Relaxed structures from a DFT study of C on Hf's site near the interface of amorphous HfO2 on amorphous InGaZn4O7

They can include metastable forms and reference structures, such as a clean host or a free molecule. Learned potentials proposed many of the starting structures, and made any amorphous part.

A periodic cell (CGa11Hf39In11O157Zn44, charge +1, net moment 1 μB), relaxed in r2SCAN:
263
Lattice="11 0 0 0 11 0 0 0 26.5684" pbc="T T T"
O 4.404 8.561 0.065
O 2.938 6.399 0.609
O 10.937 7.099 0.581
In 1.488 2.523 0.834
O 6.738 8.972 0.945
O 9.701 9.494 0.906
Zn 7.318 7.117 1.143
Zn 0.127 10.793 1.084
O 6.162 5.549 1.326
O 1.88 9.959 1.289
O 1.21 4.471 1.428
Zn 2.864 8.337 1.377
Zn 5.862 1.784 1.45
O 5.148 10.964 1.528
In 7.959 10.508 1.612
O 10.838 1.576 2.013
Zn 4.396 5.977 1.966
Zn 3.296 0.035 2.129
Zn 10.135 7.893 2.213
O 7.767 1.44 2.322
O 2.607 1.839 2.462
Zn 5.506 9.136 2.543
O 5.352 3.253 2.575
O 8.867 4.114 2.694
Zn 6.894 4.351 2.72
Ga 9.274 2.351 2.784
O 8.388 7.245 2.809
O 4.19 7.787 2.83
Zn 1.423 5.152 3.183
O 3.405 5.41 3.597
O 7.016 9.945 3.601
Zn 0.955 1.823 3.71
O 0.077 6.481 3.66
In 3.707 3.199 3.757
O 10.235 9.152 3.924
O 3.955 10.551 3.988
In 9.002 5.695 4.146
Zn 5.75 0.223 4.397
O 1.682 3.516 4.417
O 9.932 1.85 4.516
Zn 8.179 8.694 4.51
O 7.05 4.859 4.644
Ga 3.586 7.041 4.576
O 2.157 8.338 4.558
Zn 10.111 10.916 4.746
Ga 0.375 7.926 4.778
O 5.01 2.046 5.038
O 1.239 0.27 5.065
Ga 2.713 10.014 5.169
Zn 6.357 3.334 5.513
O 8.224 7.173 5.7
O 5.016 7.368 5.689
Zn 1.007 4.67 5.908
O 10.006 4.932 5.878
Zn 9.532 3.032 6.115
Zn 6.48 6.121 6.112
O 8.842 10.34 6.107
O 2.339 6.075 6.266
O 5.971 10.811 6.393
Ga 1.159 1.316 6.627
O 0.05 7.893 6.579
O 7.742 2.386 6.748
Zn 4.674 1.294 6.789
Zn 5.332 8.947 6.769
O 0.443 2.966 6.907
O 5.321 4.487 6.904
O 3.261 9.437 6.879
Ga 7.652 0.468 6.951
O 2.842 1.079 7.328
In 9.418 6.538 7.347
Zn 10.171 9.522 7.372
Zn 3.667 5.279 7.45
Zn 1.97 7.65 7.534
O 0.034 0.278 7.663
O 7.579 5.517 8.036
O 6.308 8.321 8.393
Ga 2.644 10.431 8.447
O 5.204 2.002 8.536
In 6.537 3.653 8.474
Zn 0.579 3.814 8.71
O 10.633 5.507 8.739
O 7.652 0.255 8.768
O 9.37 8.35 8.763
O 1.415 9.062 8.818
O 2.552 4.124 8.865
O 3.489 6.901 8.858
Zn 3.288 2.347 9.209
Ga 0.167 0.884 9.411
Zn 4.607 8.384 9.504
O 4.152 10.269 9.618
Zn 5.719 0.535 9.698
O 1.986 0.781 9.709
In 6.697 6.471 9.674
O 10.52 2.54 9.765
In 7.704 9.344 9.821
O 5.327 4.882 10.087
In 10.921 8.877 10.317
Zn 8.296 1.386 10.403
In 3.278 5.476 10.397
O 10.05 10.819 10.363
O 7.308 3.099 10.477
Ga 10.231 5.822 10.47
O 8.401 6.058 10.931
O 6.052 8.067 10.926
O 4.002 2.105 11.065
O 0.512 7.008 11.09
O 6.954 0.004 11.152
Zn 5.502 3.323 11.443
In 3.151 0.149 11.511
O 8.935 8.796 11.52
Zn 8.389 4.207 11.703
Zn 10.805 2.531 11.753
O 10.421 4.461 11.755
O 1.586 9.697 11.8
Zn 2.132 7.915 12.031
O 2.324 4.645 12.085
O 3.793 6.92 12.093
Zn 9.299 10.603 12.214
O 9.088 1.605 12.34
O 1.198 1.424 12.413
Zn 2.62 2.739 12.611
Zn 8.287 7.314 12.579
Ga 5.177 8.088 12.648
O 4.632 9.938 12.612
Zn 0.621 5.543 12.918
Zn 6.373 10.882 12.996
O 5.039 3.971 13.259
Zn 3.607 5.342 13.464
O 6.522 7.012 13.483
Zn 0.993 10.818 13.458
O 3.656 1.276 13.629
O 8.202 4.129 13.646
O 1.448 7.225 13.711
O 10.226 9.986 13.821
O 6.581 1.643 13.942
Ga 8.318 2.284 13.928
O 9.647 6.618 13.864
Zn 6.439 5.024 14.194
Zn 10.77 8.145 14.304
O 7.242 9.625 14.283
O 2.248 3.455 14.55
Zn 4.047 10.387 14.569
O 0.255 4.427 14.744
O 4.559 8.352 14.659
Hf 4.83 2.255 14.869
O 2.084 10.003 14.901
O 9.365 1.511 15.231
C 1.37 3.976 15.286
O 3.265 5.891 15.316
Hf 2.641 7.783 15.308
Hf 9.343 5.28 15.383
Hf 8.837 10.394 15.374
Hf 6.62 7.931 15.515
O 7.456 6.042 15.7
O 5.47 4.104 15.881
O 4.945 0.494 15.958
O 0.734 7.929 16.119
O 8.595 8.438 16.135
O 8.262 3.79 16.234
O 1.554 4.128 16.544
O 10.462 10.096 16.524
O 7.633 0.435 16.632
O 3.919 2.794 16.665
Hf 1.444 10.236 16.903
O 5.38 6.582 16.965
Hf 3.65 4.81 17.063
O 9.898 6.082 17.136
O 3.023 8.835 17.077
O 6.02 9.075 17.079
Hf 8.77 2.099 17.267
O 1.776 1.076 17.447
Hf 6.779 4.819 17.465
Hf 10.205 8.088 17.457
Hf 5.917 0.067 17.686
O 10.241 3.554 17.955
Hf 4.551 7.956 18.175
O 10.172 1.069 18.338
O 7.359 2.991 18.423
O 3.067 6.35 18.355
Hf 0.873 2.496 18.503
O 5.08 4.436 18.528
O 0.582 9.351 18.579
O 7.818 5.997 18.8
O 2.519 3.815 18.892
O 4.733 9.912 18.949
O 8.91 8.747 18.961
O 7.544 0.418 19.098
O 5.102 1.496 19.151
Hf 9.727 5.19 19.202
O 0.298 6.85 19.338
Hf 9.364 10.726 19.654
O 5.694 7.481 19.827
Hf 4.263 3.211 19.96
Hf 1.933 5.659 19.989
O 0.315 4.365 20.259
Hf 7.751 7.69 20.271
O 0.793 1.836 20.384
O 8.84 3.735 20.444
Hf 1.12 8.767 20.401
Hf 7.325 2.107 20.462
O 2.456 10.32 20.544
Hf 4.425 0.014 20.561
O 2.758 7.545 20.739
O 9.117 1.255 20.948
O 9.112 6.433 20.975
O 10.934 10.333 21.038
O 5.905 3.5 21.077
O 3.41 1.687 21.196
O 3.429 4.808 21.184
O 8.392 9.579 21.321
O 6.226 0.545 21.413
Hf 10.328 2.861 21.495
Hf 4.733 7.443 21.676
Hf 1.662 0.695 21.883
O 4.766 9.486 21.895
O 0.015 8.04 22.106
O 6.782 7.989 22.151
O 1.279 5.875 22.293
O 5.701 5.914 22.586
O 7.615 2.497 22.698
Hf 6.659 10.046 22.678
O 1.452 3.05 22.757
Hf 10.009 6.172 22.77
O 10.854 1.061 22.936
Hf 9.964 9.9 22.854
Hf 6.397 4.083 23.032
O 10.192 4.131 23.052
Hf 2.696 4.497 23.062
O 1.689 9.715 23.05
O 3.644 7.4 23.391
Hf 1.622 7.664 23.436
O 8.145 5.471 23.539
O 4.481 3.475 23.603
O 8.31 10.814 23.631
O 8.988 8.042 23.692
O 2.367 0.974 23.847
Hf 7.07 7.112 24.132
O 5.708 0.619 24.236
Hf 0.481 2.342 24.529
O 6.15 8.946 24.49
Hf 7.685 1.486 24.63
O 0.02 6.743 24.579
O 2.424 5.669 24.735
Zn 9.097 4.079 24.829
O 10.761 9.699 24.777
Hf 4.056 1.867 24.87
O 9.512 2.082 25.04
O 7.126 3.533 25.013
Hf 1.861 10.373 25.079
O 5.613 6.064 25.227
O 2.117 8.347 25.304
O 2.341 2.961 25.499
Hf 3.905 7.079 25.453
O 10.954 4.102 25.631
Hf 9.872 8.125 25.709
O 3.674 0.016 25.796
O 8.157 7.121 25.932
O 0.809 0.885 26.067
Hf 5.563 10.168 26.079
O 7.263 0.394 26.33
Zn 5.907 4.373 26.324
Hf 1.063 5.636 26.338
O 5.027 2.613 26.419

A periodic cell (CGa11Hf39In11O157Zn44, charge +2), relaxed in r2SCAN:
263
Lattice="11 0 0 0 11 0 0 0 26.5684" pbc="T T T"
O 4.4 8.577 0.07
O 2.935 6.412 0.606
O 10.937 7.118 0.581
In 1.498 2.547 0.825
O 6.734 8.986 0.949
O 9.701 9.512 0.909
Zn 0.124 10.814 1.086
Zn 7.318 7.133 1.15
O 1.883 9.976 1.248
O 6.162 5.566 1.323
O 1.215 4.488 1.423
Zn 2.862 8.351 1.386
Zn 5.863 1.8 1.453
O 5.151 10.981 1.53
In 7.957 10.52 1.618
O 10.841 1.594 2.007
Zn 4.394 5.983 1.965
Zn 3.295 0.048 2.115
Zn 10.134 7.907 2.215
O 7.765 1.454 2.32
O 2.61 1.852 2.45
O 5.35 3.273 2.567
Zn 5.504 9.147 2.552
O 8.868 4.126 2.686
Zn 6.897 4.364 2.714
Ga 9.275 2.363 2.778
O 8.388 7.257 2.814
O 4.189 7.795 2.827
Zn 1.423 5.158 3.184
O 3.404 5.417 3.595
O 7.018 9.953 3.603
Zn 0.956 1.832 3.702
O 0.076 6.484 3.657
In 3.707 3.208 3.751
O 10.243 9.157 3.92
O 3.957 10.552 3.971
In 9.007 5.7 4.142
Zn 5.749 0.235 4.386
O 1.683 3.52 4.414
O 9.932 1.855 4.509
Zn 8.18 8.695 4.507
O 7.054 4.864 4.64
Ga 3.591 7.046 4.57
O 2.16 8.338 4.556
Zn 10.118 10.922 4.73
Ga 0.378 7.927 4.775
O 5.01 2.052 5.03
O 1.249 0.277 5.055
Ga 2.718 10.016 5.157
Zn 6.356 3.34 5.501
O 8.226 7.174 5.702
O 5.019 7.371 5.684
Zn 1.01 4.667 5.908
O 10.011 4.931 5.874
Zn 9.534 3.033 6.105
Zn 6.482 6.125 6.102
O 8.851 10.343 6.094
O 2.342 6.068 6.274
O 5.974 10.818 6.386
Ga 1.167 1.314 6.619
O 0.054 7.889 6.575
O 7.742 2.389 6.745
Zn 4.674 1.299 6.779
Zn 5.343 8.953 6.752
Ga 7.659 0.47 6.93
O 0.443 2.959 6.905
O 5.331 4.487 6.908
O 3.272 9.449 6.867
O 2.846 1.092 7.338
In 9.427 6.527 7.34
Zn 10.169 9.516 7.352
Zn 3.674 5.273 7.455
Zn 1.972 7.633 7.53
O 0.064 0.254 7.66
O 7.598 5.499 8.045
O 6.322 8.313 8.377
Ga 2.65 10.426 8.433
O 5.21 1.995 8.537
In 6.559 3.633 8.457
O 7.669 0.24 8.747
Zn 0.582 3.801 8.705
O 10.645 5.498 8.736
O 9.387 8.338 8.754
O 1.447 9.039 8.822
O 2.552 4.117 8.88
O 3.5 6.879 8.866
Zn 3.292 2.337 9.196
Ga 0.177 0.869 9.404
Zn 4.614 8.37 9.473
Zn 5.746 0.496 9.638
O 4.164 10.259 9.607
O 1.995 0.763 9.716
In 6.707 6.45 9.671
O 10.516 2.521 9.758
In 7.723 9.32 9.795
O 5.337 4.867 10.11
In 10.942 8.858 10.297
Zn 8.305 1.353 10.386
In 3.285 5.459 10.409
O 10.063 10.798 10.356
O 7.316 3.068 10.471
Ga 10.248 5.806 10.466
O 8.415 6.03 10.938
O 6.045 8.04 10.905
O 3.973 2.131 11.074
O 0.516 6.995 11.098
O 6.958 10.966 11.117
Zn 5.501 3.305 11.414
In 3.173 0.12 11.487
O 8.951 8.778 11.508
Zn 10.789 2.501 11.741
Zn 8.426 4.159 11.666
O 10.445 4.44 11.752
O 1.604 9.675 11.803
Zn 2.128 7.885 12.043
O 2.336 4.631 12.122
O 3.791 6.878 12.125
Zn 9.331 10.572 12.208
O 9.086 1.561 12.338
O 1.165 1.397 12.423
Zn 2.564 2.717 12.559
Zn 8.343 7.298 12.565
Ga 5.179 8.054 12.616
O 4.639 9.892 12.608
Zn 0.619 5.513 12.938
Zn 6.404 10.792 12.947
O 5.095 3.976 13.307
O 6.561 7.026 13.448
Zn 0.99 10.777 13.446
O 3.642 1.204 13.55
Zn 3.596 5.317 13.514
O 8.244 4.073 13.624
O 1.431 7.197 13.722
O 10.214 9.947 13.839
O 6.579 1.592 13.877
Ga 8.331 2.231 13.927
O 9.635 6.554 13.906
Zn 6.547 5.086 13.997
Zn 10.745 8.1 14.333
O 7.235 9.597 14.288
O 2.303 3.373 14.572
Zn 4.042 10.312 14.559
Hf 4.838 2.179 14.707
O 4.556 8.296 14.659
O 0.303 4.359 14.783
O 2.071 9.972 14.899
O 9.355 1.484 15.256
C 1.414 3.888 15.307
Hf 2.618 7.772 15.313
Hf 9.332 5.195 15.407
O 3.215 5.865 15.375
Hf 8.827 10.368 15.386
Hf 6.613 7.91 15.508
O 7.378 5.954 15.663
O 4.854 0.501 15.93
O 5.276 4.001 16.035
O 0.721 7.901 16.138
O 8.571 8.399 16.142
O 8.181 3.743 16.245
O 10.437 10.064 16.548
O 7.562 0.445 16.573
O 4.358 2.961 16.601
O 1.606 3.999 16.575
Hf 1.429 10.23 16.906
O 5.356 6.573 16.987
O 5.995 9.094 17.044
O 9.852 6.056 17.126
O 3.019 8.842 17.072
Hf 3.572 4.907 17.197
Hf 8.704 2.067 17.323
O 1.784 1.069 17.444
Hf 6.773 4.865 17.535
Hf 10.198 8.062 17.483
Hf 5.868 0.108 17.65
O 10.208 3.549 17.954
Hf 4.564 8.007 18.174
O 10.18 1.064 18.325
O 3.038 6.421 18.424
Hf 0.854 2.489 18.482
O 7.342 3.068 18.476
O 5.058 4.498 18.584
O 0.601 9.326 18.579
O 7.808 6.027 18.812
O 2.521 3.845 18.892
O 4.743 9.942 18.94
O 7.575 0.539 19.016
O 8.897 8.775 18.959
O 5.048 1.525 19.118
Hf 9.717 5.191 19.218
O 0.254 6.829 19.316
Hf 9.35 10.747 19.663
O 5.689 7.524 19.833
Hf 4.252 3.236 20.006
Hf 1.89 5.678 20.071
O 0.304 4.37 20.271
Hf 7.748 7.732 20.301
O 0.799 1.854 20.374
Hf 1.123 8.813 20.422
Hf 7.334 2.158 20.488
O 8.84 3.76 20.476
O 2.454 10.353 20.539
Hf 4.422 0.044 20.557
O 2.719 7.565 20.815
O 9.117 1.278 20.95
O 9.096 6.455 20.985
O 10.921 10.361 21.035
O 5.899 3.526 21.096
O 3.42 1.708 21.225
O 3.406 4.806 21.215
O 8.377 9.61 21.306
O 6.239 0.564 21.372
Hf 10.338 2.871 21.515
Hf 4.733 7.472 21.69
Hf 1.66 0.72 21.896
O 4.758 9.523 21.893
O 0.009 8.051 22.1
O 6.774 8.03 22.169
O 1.27 5.87 22.289
O 5.707 5.938 22.567
O 7.608 2.523 22.704
O 1.433 3.045 22.746
Hf 6.642 10.088 22.69
Hf 9.997 6.191 22.782
O 10.845 1.078 22.937
Hf 9.967 9.918 22.868
O 1.666 9.734 23.041
Hf 6.401 4.117 23.054
O 10.185 4.149 23.062
Hf 2.685 4.482 23.1
O 3.66 7.433 23.404
Hf 1.633 7.675 23.42
O 4.482 3.496 23.607
O 8.141 5.498 23.552
O 8.311 10.84 23.624
O 8.988 8.072 23.695
O 2.366 0.982 23.852
Hf 7.071 7.145 24.146
O 5.713 0.637 24.21
Hf 0.472 2.353 24.538
O 6.147 8.972 24.497
Hf 7.684 1.504 24.641
O 0.02 6.768 24.574
O 2.416 5.699 24.727
Zn 9.098 4.099 24.846
O 10.757 9.733 24.788
Hf 4.061 1.876 24.866
O 7.133 3.553 25.025
O 9.511 2.095 25.051
Hf 1.863 10.384 25.092
O 5.613 6.074 25.216
O 2.114 8.36 25.292
O 2.345 2.996 25.466
Hf 3.906 7.096 25.459
O 10.957 4.119 25.633
Hf 9.876 8.149 25.715
O 3.682 0.033 25.793
O 8.158 7.15 25.937
O 0.82 0.912 26.071
Hf 5.563 10.179 26.093
O 7.262 0.406 26.328
Zn 5.906 4.387 26.332
Hf 1.062 5.659 26.34
O 5.03 2.621 26.413

A periodic cell (CGa11Hf39In11O157Zn44), relaxed in r2SCAN:
263
Lattice="11 0 0 0 11 0 0 0 26.5684" pbc="T T T"
O 4.402 8.551 0.069
O 2.935 6.393 0.619
O 10.936 7.089 0.588
In 1.485 2.509 0.838
O 6.74 8.964 0.942
O 9.7 9.486 0.907
Zn 7.32 7.109 1.145
Zn 0.129 10.781 1.088
O 6.164 5.542 1.329
O 1.875 9.948 1.326
Zn 5.866 1.773 1.442
O 1.21 4.459 1.434
Zn 2.863 8.33 1.381
O 5.148 10.954 1.533
In 7.959 10.501 1.612
O 10.842 1.566 2.016
Zn 4.401 5.978 1.969
Zn 3.299 0.026 2.141
Zn 10.139 7.892 2.216
O 7.773 1.432 2.33
O 2.611 1.833 2.466
Zn 5.511 9.126 2.543
O 5.364 3.241 2.573
O 8.875 4.109 2.695
Zn 6.901 4.344 2.72
Ga 9.28 2.345 2.788
O 8.394 7.239 2.806
O 4.193 7.784 2.836
Zn 1.432 5.151 3.182
O 3.414 5.405 3.598
O 7.023 9.938 3.596
Zn 0.961 1.823 3.714
O 0.088 6.482 3.662
In 3.718 3.193 3.755
O 10.242 9.155 3.923
O 3.964 10.553 4
In 9.007 5.697 4.145
Zn 5.766 0.224 4.391
O 1.693 3.515 4.416
O 9.948 1.853 4.517
Zn 8.191 8.714 4.533
O 7.057 4.86 4.639
Ga 3.585 7.035 4.586
O 2.163 8.343 4.557
Ga 0.382 7.93 4.778
Zn 10.127 10.918 4.757
O 5.023 2.045 5.033
O 1.248 0.272 5.071
Ga 2.721 10.014 5.178
Zn 6.369 3.335 5.52
O 8.232 7.177 5.697
O 5.023 7.375 5.684
Zn 1.017 4.677 5.903
O 10.017 4.939 5.876
Zn 9.548 3.037 6.12
Zn 6.488 6.127 6.108
O 8.848 10.338 6.101
O 2.351 6.085 6.252
O 5.996 10.801 6.381
Ga 1.174 1.323 6.632
O 0.059 7.904 6.579
O 7.762 2.39 6.731
Zn 4.693 1.268 6.778
Zn 5.333 8.95 6.773
O 0.463 2.977 6.903
O 5.337 4.509 6.892
O 3.261 9.435 6.887
Ga 7.665 0.475 6.966
O 2.857 1.074 7.326
In 9.426 6.552 7.348
Zn 3.681 5.292 7.443
Zn 10.177 9.536 7.386
Zn 1.973 7.666 7.539
O 0.035 0.297 7.661
O 7.595 5.527 8.033
O 6.308 8.322 8.387
O 5.249 2.007 8.479
In 6.546 3.668 8.474
Ga 2.649 10.437 8.467
Zn 0.607 3.829 8.71
O 10.659 5.525 8.727
O 7.72 0.274 8.773
O 3.486 6.91 8.843
O 9.362 8.361 8.76
O 1.397 9.082 8.817
O 2.584 4.118 8.852
Zn 3.326 2.345 9.183
Ga 0.177 0.904 9.412
Zn 4.606 8.395 9.508
O 4.139 10.262 9.631
O 1.998 0.813 9.712
In 6.708 6.491 9.669
O 10.54 2.565 9.752
In 7.672 9.386 9.814
Zn 5.611 0.665 9.87
O 5.341 4.893 10.074
In 10.902 8.896 10.326
Zn 8.288 1.401 10.388
In 3.299 5.487 10.385
O 10.08 10.846 10.385
O 7.321 3.124 10.47
Ga 10.232 5.84 10.455
O 8.407 6.082 10.919
O 6.051 8.085 10.922
O 4.208 1.951 10.956
O 0.507 7.027 11.085
O 6.954 0.026 11.165
In 3.13 0.173 11.548
Zn 5.52 3.334 11.471
O 8.918 8.829 11.503
Zn 10.799 2.545 11.741
Zn 8.39 4.233 11.704
O 10.421 4.477 11.732
O 1.575 9.711 11.809
O 2.333 4.627 12.037
Zn 2.13 7.932 12.027
O 3.792 6.947 12.068
Zn 9.277 10.631 12.215
O 9.085 1.637 12.328
O 1.203 1.439 12.402
Zn 8.272 7.352 12.57
O 4.634 9.967 12.621
Zn 2.584 2.765 12.715
Ga 5.176 8.119 12.651
Zn 0.612 5.561 12.891
Zn 6.358 10.947 13.025
O 4.995 3.987 13.225
Zn 3.603 5.366 13.438
O 6.514 7.033 13.476
Zn 0.989 10.834 13.469
O 3.641 1.327 13.63
O 8.195 4.164 13.64
O 1.465 7.21 13.704
O 9.649 6.67 13.828
O 10.226 10.008 13.813
Ga 8.291 2.311 13.916
O 6.571 1.678 13.957
Zn 6.414 5.033 14.185
Zn 10.792 8.168 14.29
O 7.25 9.652 14.281
O 2.2 3.6 14.514
Zn 4.048 10.431 14.578
O 0.174 4.457 14.684
O 4.562 8.38 14.657
O 2.095 10.012 14.896
Hf 4.767 2.312 14.987
O 9.355 1.53 15.211
C 1.31 4.098 15.256
O 3.349 5.909 15.299
Hf 2.668 7.764 15.305
Hf 9.327 5.339 15.359
Hf 8.836 10.416 15.374
Hf 6.621 7.949 15.519
O 7.491 6.102 15.69
O 5.567 4.164 15.815
O 4.975 0.505 15.976
O 0.737 7.942 16.102
O 8.597 8.466 16.14
O 8.299 3.835 16.24
O 3.66 2.757 16.547
O 1.485 4.323 16.489
O 10.467 10.11 16.521
O 7.669 0.434 16.68
Hf 1.449 10.194 16.899
Hf 3.673 4.657 16.973
O 5.463 6.607 16.98
O 9.908 6.092 17.137
O 3.031 8.796 17.073
O 6.022 9.083 17.086
Hf 8.799 2.129 17.234
Hf 6.777 4.826 17.42
Hf 10.195 8.092 17.44
O 1.729 0.995 17.535
Hf 5.93 0.045 17.698
O 10.274 3.545 17.956
Hf 4.549 7.908 18.176
O 3.097 6.297 18.341
O 10.126 1.069 18.368
O 7.367 2.948 18.4
Hf 0.873 2.451 18.542
O 5.082 4.363 18.476
O 0.577 9.316 18.577
O 7.829 5.982 18.811
O 2.499 3.769 18.892
O 8.915 8.719 18.974
O 4.718 9.884 18.954
O 7.496 0.34 19.162
O 5.1 1.477 19.157
Hf 9.74 5.175 19.191
O 0.307 6.825 19.351
Hf 9.341 10.708 19.66
O 5.692 7.448 19.836
Hf 4.255 3.19 19.94
Hf 1.956 5.641 19.93
O 0.31 4.346 20.273
Hf 7.75 7.648 20.262
O 0.768 1.806 20.415
Hf 7.311 2.08 20.445
O 8.829 3.713 20.434
Hf 1.109 8.735 20.398
O 2.447 10.289 20.559
Hf 4.415 10.988 20.559
O 2.756 7.518 20.729
O 9.097 1.233 20.964
O 9.117 6.409 20.986
O 10.923 10.307 21.04
O 5.896 3.48 21.071
O 3.392 1.665 21.182
O 3.421 4.795 21.175
O 8.386 9.557 21.341
O 6.2 0.538 21.442
Hf 10.305 2.849 21.496
Hf 4.724 7.421 21.674
Hf 1.657 0.668 21.889
O 4.763 9.459 21.896
O 0.011 8.025 22.118
O 6.777 7.961 22.152
O 1.26 5.862 22.329
O 5.689 5.894 22.597
O 7.611 2.482 22.703
Hf 6.659 10.021 22.67
O 1.452 3.039 22.771
Hf 10.016 6.149 22.772
Hf 9.954 9.885 22.853
O 10.85 1.034 22.953
Hf 6.385 4.061 23.026
O 10.186 4.101 23.067
Hf 2.688 4.494 23.051
O 1.69 9.701 23.061
O 3.632 7.38 23.393
Hf 1.612 7.651 23.449
O 8.14 5.45 23.542
O 4.472 3.458 23.605
O 8.299 10.794 23.644
O 8.983 8.021 23.698
O 2.37 0.961 23.849
Hf 7.066 7.092 24.128
O 5.696 0.611 24.259
Hf 0.47 2.336 24.53
O 6.147 8.931 24.491
Hf 7.678 1.473 24.626
O 0.015 6.727 24.595
Zn 9.082 4.067 24.837
O 2.427 5.649 24.75
O 10.757 9.677 24.78
Hf 4.047 1.856 24.875
O 9.502 2.071 25.049
O 7.111 3.517 25.017
Hf 1.854 10.363 25.075
O 5.608 6.056 25.236
O 2.115 8.338 25.316
O 2.327 2.943 25.509
Hf 3.9 7.067 25.456
O 10.943 4.092 25.645
Hf 9.866 8.108 25.711
O 3.663 0.003 25.808
O 8.153 7.101 25.934
O 0.801 0.869 26.068
Hf 5.557 10.159 26.077
O 7.253 0.394 26.341
Zn 5.897 4.364 26.326
Hf 1.059 5.622 26.343
O 5.007 2.611 26.43
